First-principles data

## BaTiN₂ (I4̄2d)
r²SCAN+SOC results
volume: 17 Å³/atom

## TaAu₂ (P6/mmm)
GW (G₀W₀@PBE) results
computed band gap: 0.0 eV

## GeSiO₄ (Cmmm)
WC results
computed band gap: 2.9 eV

## RuNi2Al3 (P4/mmm)
GGA-PBEsol results
volume: 12 Å³/atom